{"compound": "gas-phase ion-pair formation e⁻ + AlCpCl → AlCl⁺ + Cp⁻ + e⁻", "method": "PBE0-D3(BJ)//ωB97X-D3(BJ)", "remark": "not checked against measurements", "0 K thermochemical limit for the reaction [eV]": 9.15}
{"compound": "a free-standing (011) film of 8 cation layers cut from polar orthorhombic (Pca21) ZrO2", "system": "polar axis c, 1×2 cell, with 3 × (OH⁻ added on the positive face and H⁺ added on the negative face) per 76 Å² cell", "method": "r²SCAN+rVV10", "remark": "not checked against measurements; it may have no barrier to the lower form; only metastable", "projection of the mid-slab polar displacement onto its bulk direction, normalized by the bulk magnitude [%]": 154, "magnitude of the in-plane cation–anion polar displacement at the film center [Å]": 0.314, "out-of-plane cation displacement relative to the anions at the slab centre (towards the positive face) [Å]": 0.317}
{"compound": "boron nitride (BN)", "space_group": "F-43m", "system": "substitutional P on the N site", "method": "DD-RSH-CAM", "(0/1+) defect level above the top of the valence band [eV]": 0.77, "(0/1+) defect level below the bottom of the conduction band [eV]": 5.78}
{"compound": "Mo(110), with half a layer of O in threefold hollows (2×1)", "system": "surface Mo atom (bonded to 2 O and 10 Mo, and to N of the adsorbate; 1.0 Å below the adsorbate-free surface's top heavy atom) beside intact adsorbed HfCp(NMe2)3, coverage 0.89 per nm²", "method": "r²SCAN ΔSCF on r²SCAN+rVV10 geometries", "remark": "its lab check passed, but had no case like this; at best metastable, as a reacted form is lower", "Mo 3d5/2 BE (vs. EF, one-point calibration to experiment) [eV]": 228.39, "Mo 3d5/2 core-level shift with respect to the substrate line [eV]": 0.49, "ΔBE_initial(Mo 3d5/2) vs. substrate peak [eV]": 0.53, "core-hole screening contribution to the Mo 3d5/2 BE shift relative to the substrate signal [eV]": -0.04}
{"compound": "cleavage of bromine from surface-bound SiHBr2, with SiHBr and Br both staying adsorbed, on tetragonal WSi2(112) terminated by silicon", "method": "harmonic transition-state theory on RPBE//rev-vdW-DF2", "remark": "no saddle, as the path falls straight to the products", "log10 of the forward rate coefficient in s⁻¹ at 200 °C": 10.8, "log10 of the forward rate coefficient in s⁻¹ at 300 °C": 11.1, "log10 of the forward rate coefficient in s⁻¹ at 400 °C": 11.3}
{"compound": "elementary step *Al(CH3CH(CH2)CH3)2 → *Al(CH3CH(CH2)CH3) + *CH3CH(CH2)CH3 over the Al–Sc-terminated Al3Sc (111) facet", "method": "harmonic transition-state theory on rev-vdW-DF2", "remark": "this method missed its lab check on barriers", "log10 of the forward rate coefficient in s⁻¹ at 200 °C": 4.5, "log10 of the forward rate coefficient in s⁻¹ at 300 °C": 6.0, "log10 of the forward rate coefficient in s⁻¹ at 400 °C": 7.0, "log10 of the backward rate constant in site⁻¹ s⁻¹ at 300 °C and unit coverages": 6.8}
{"compound": "the reaction AlH2(Me-amd)* → AlH2* + Me-amd* on Al/Co-terminated CoAl(110)", "system": "Me-amd: N,N'-dimethylacetamidinate", "method": "optB88-vdW//rev-vdW-DF2", "remark": "this method puts whole depositions too far uphill", "surface reaction energy ΔE, each adsorbate in its own cell [eV]": 0.79}
{"compound": "L12 PtCu3", "system": "r2SCAN lattice parameters and atomic positions", "method": "LAK", "mean Fermi velocity vF [×10⁵ m/s]": 8.54}
{"compound": "the gas-phase protolysis ScCl3 + H2O2 → Sc(OOH)Cl2 + HCl", "method": "ωB97M-V//ωB97X-D3(BJ)", "remark": "this method missed its lab check on transition metals' reaction enthalpies", "H(products) − H(reactants) at 298 K [kJ mol⁻¹]": -17.3, "reaction free energy ΔG at 100 °C and 1 bar [kJ mol⁻¹]": -13.7, "reaction free energy ΔG at 200 °C and 1 bar [kJ mol⁻¹]": -12.8, "reaction free energy ΔG at 300 °C and 1 bar [kJ mol⁻¹]": -12.2, "reaction free energy ΔG at 400 °C and 1 bar [kJ mol⁻¹]": -11.6}
{"compound": "clean (0001) surface of ruthenium", "system": "reaction [C2H5O]* + HfCp(NMe2)3 → NMe2* + [C2H5O]Hf(C5H5)(NMe2)2 (HfCp(NMe2)3 = (cyclopentadienyl)tris(dimethylamido)hafnium) at a full inhibitor layer of ethanol (bound by EtOH → C2H5O* + ½ H2; 5.7 per nm²), lateral cell area 1.57 nm², under 10 Pa of gas", "method": "transition-state theory on optB88-vdW//r²SCAN+rVV10", "remark": "not checked against measurements; a lower path may exist; an inhibitor lifts off the surface, over an unknown barrier; from a constrained structure, not a true saddle; with estimated vibrations", "base-10 logarithm of the per-site net rate in s⁻¹ at 150 °C, assuming no competing reactions": -16.8, "base-10 logarithm of the per-site net rate in s⁻¹ at 250 °C, assuming no competing reactions": -14.9, "base-10 logarithm of the per-site net rate in s⁻¹ at 350 °C, assuming no competing reactions": -13.6}
{"compound": "anatase TiO2 with 1 Ti replaced by Ce in a supercell of 8 formula units", "system": "fully relaxed", "method": "HSE06 on r²SCAN+rVV10 geometries", "remark": "the same calculation in r2SCAN+rVV10 missed its lab check; these methods wrongly put other TiO2 phases below rutile", "relative phase energy E − E(rutile) [meV per formula unit]": -96.0}
{"compound": "amorphous SiO2 with 4.1 OH/nm²", "system": "band of the antisymmetric C-H stretch of CH3 bonded to N (the higher in wavenumber of 2 such; 4 modes per cell) at the reacting site before the step O-H* + O-Hf(C5H5)(NMe2)2* → (O)2Hf(C5H5)(NMe2)* + HNMe2 (earlier: HfCp(NMe2)3 binds at O-H and loses NMe2 as HNMe2), 1.5 nm² per periodic cell", "method": "r²SCAN+rVV10", "remark": "such values missed their lab check in r2SCAN+rVV10; one small patch, and a learned potential made the glass", "lowest harmonic normal-mode frequency within the band [cm-1]": 3051, "highest harmonic frequency in the band [cm-1]": 3109, "vibrational wavenumber (harmonic, probing field normal to the surface) [cm-1]": 3083, "band position (harmonic, electric vector parallel to the surface) [cm-1]": 3061}
{"compound": "Cl on O's site in amorphous InGaZnO4 of low density (5.53 g/cm³)", "system": "at an O site originally bonded to Ga at 1.86 Å, Zn at 1.96 Å, In at 2.11 Å", "method": "DFT (r2SCAN)", "remark": "a learned potential made the glass; not checked against measurements; one site in one model", "V_O filling energy per ½Cl2 (charge 0 vacant, +1 occupied, εF at the CBM, negative if energy is released) [eV]": -2.72, "V_O filling energy per ½Cl2 (charge +2 vacant, +1 occupied, εF at the CBM, negative if energy is released) [eV]": -2.49}
{"compound": "amorphous Al2O3 with 7.2 OH groups/nm²", "system": "C atom (in C8H25MoN4; bonded to 3 H and N; one of 8 alike) of reacted Mo(NMe2)4 (turned into C8H25MoN4 (with H from the slab, on O)), coverage 0.90 × 10¹⁴ cm⁻²", "method": "HSE06 ΔSCF on r²SCAN+rVV10 geometries", "remark": "not checked against measurements; one small patch, and a learned potential made the glass; the surface is metastable, as it has a lower form; other products may be lower", "core-level C 1s binding-energy shift (relative to C bonded to 3 H and N in gaseous Mo(NMe2)4) [eV]": 0.69}
{"compound": "polar Pca2₁ phase of HfO2 with 12.5 cat.% Al and compensating vacancies on 3.12% of O sites", "system": "(111) thin film under 0% epitaxial strain, equal biaxial, one Hf28Al4O62 SQS supercell, single-domain, Cartesian 1 along the longest lattice vector of the polar cell, 3 along +P with fluorite as the zero of polarization", "method": "DFT (LDA)", "remark": "not checked against measurements; a more distorted form of the stress-free polar phase is lower", "stiffness matrix element C11 [GPa]": 312, "stiffness matrix element C22 [GPa]": 375, "stiffness matrix element C33 [GPa]": 363, "stiffness matrix element C23 [GPa]": 127, "stiffness matrix element C13 [GPa]": 95, "stiffness matrix element C12 [GPa]": 127}
{"compound": "gaseous PdF3", "system": "name: palladium trifluoride", "method": "ωB97M-V//ωB97X-D3(BJ)", "remark": "not checked against measurements; the double hybrid and the other functionals disagree", "VIE [eV]": 12.78}
{"compound": "amorphous TiO2 with 4.1 OH/nm²", "system": "reaction C5H7O2* + H2O → Hacac + OH* at a full inhibitor layer of acetylacetone (enol) (bound by Hacac + OH* → C5H7O2* + H2O; 2.0 per nm²), lateral cell area 1.46 nm², under 10 Pa of gas", "method": "transition-state theory on rev-vdW-DF2//r²SCAN+rVV10", "remark": "r2SCAN+rVV10 missed its lab check on layers' densities and losses; one patch of a glass that a learned potential made", "activation energy for reaction out of the adsorbed state from the Arrhenius equation at 250 °C [eV]": 0.69, "log10 of the forward rate constant from the adsorbed state (s⁻¹) at 250 °C": 5.4, "log10 of the back-reaction rate constant in s⁻¹ at 250 °C": 11.8, "decadic logarithm of the reaction probability per incident molecule at 250 °C": -5.1}
{"compound": "gas-phase reaction GeCl3(OEt) → GeCl2(OEt) + Cl", "method": "ωB97M-V//PBE0-D3(BJ)", "reaction enthalpy for bond cleavage at 298 K [kJ mol⁻¹]": 377.5, "ΔG_rxn at 298 K and 1 bar [kJ mol⁻¹]": 334, "ΔG_rxn at 500 K and 1 bar [kJ mol⁻¹]": 304, "ΔG_rxn at 700 K and 1 bar [kJ mol⁻¹]": 274}
{"compound": "MFM capacitor at V = 0 (film: Pca21 Hf0.5Zr0.5O2 (001), both electrodes: W (110))", "system": "8 cation planes thick, ordered alloy, bcc W strained to fit the film, abrupt single-domain model, polarization counted from cubic fluorite, with 1/2 O removed for each outermost cation at its top interface, polarized away from the top interface, at the interface that the polarization points toward", "method": "r²SCAN+rVV10", "remark": "not checked against measurements", "area-normalised count of contacts from film oxygen to electrode tungsten [per nm²]": 8.8, "minimum distance between O in the film and W in the electrode [Å]": 2.02, "mean contact distance d(O_film–W_electrode) [Å]": 2.09, "area-normalised count of contacts from film zirconium to electrode tungsten [per nm²]": 15.1, "minimum distance between Zr in the film and W in the electrode [Å]": 2.82, "mean contact distance d(Zr_film–W_electrode) [Å]": 3.26}
{"compound": "HfO2 on Ge(001)", "system": "Hf atom (bonded to 5 O at 1.94 to 2.22 Å; 2.4 Å into the amorphous HfO2 from the interface) in a stack", "method": "hybrid DFT (HSE06)", "remark": "one small model of the interface", "IAO atomic charge of hafnium in the electronic ground state [e]": 1.56}
{"compound": "gas-phase dissociative ionization e⁻ + Hf(NMe2)2(OH) → Hf(NMe2)(OH)⁺ + NMe2 + 2 e⁻", "method": "PBE0-D3(BJ)//ωB97X-D3(BJ)", "remark": "not checked against measurements", "0 K thermochemical limit for the reaction [eV]": 9.66}
{"compound": "hexafluoroacetylacetone (enol) adsorbed on fluorinated monoclinic HfO2(001), with 7.6 bridging F per nm²", "system": "coverage 0.95 per nm², reacted: split into C5HO2F6 (on Hf) and H (on O), 1 O-H bond opened", "method": "rev-vdW-DF2//r²SCAN+rVV10", "remark": "not checked against measurements; one of several forms of this termination; the surface is metastable, as it has a lower form; other products may be lower", "reactive adsorption energy relative to the gas-phase molecule (negative = exothermic) [eV]": -1.22}
{"compound": "hafnium silicate (HfSiO4)", "space_group": "I4_1/amd", "system": "substitutional Al on the Si site, net charge -1 e", "method": "DFT (r2SCAN)", "average partial charge from Bader analysis of 4 oxygen atoms 1.7 Å away from the defect center [e]": -1.42, "average partial charge from Bader analysis of 2 hafnium atoms 3.0 Å away from the defect center [e]": 2.73, "average partial charge from Bader analysis of 4 oxygen atoms 3.3 Å away from the defect center [e]": -1.48, "average partial charge from Bader analysis of 5 oxygen atoms 3.5 Å away from the defect center [e]": -1.49, "average partial charge from Bader analysis of 2 hafnium atoms 3.6 Å away from the defect center [e]": 2.72, "net Bader charge of one silicon atom located 3.6 Å from the centre of the defect [e]": 3.19}
{"compound": "reaction NH* → H* + N* on Mo/N-terminated β-Mo2N(001)", "method": "harmonic transition-state theory on optB88-vdW//rev-vdW-DF2", "remark": "the same calculation in rev-vdW-DF2 missed its lab check on barriers", "log10 of the forward rate coefficient in s⁻¹ at 200 °C": 2.5, "log10 of the forward rate coefficient in s⁻¹ at 300 °C": 4.4, "log10 of the forward rate coefficient in s⁻¹ at 400 °C": 5.7, "log10 of the backward rate constant in site⁻¹ s⁻¹ at 300 °C and unit coverages": 2.7}